Simulation summary

Q: What does HSE06 give for GaBe2CuTe4 (I-42m)?
A: The calculated E_gap is 1.6 eV.

Q: What does G₀W₀@r2SCAN give for Mg2SrBa3Si4O14 (Cm)?
A: The calculated G0W0 band gap is 7.56 eV.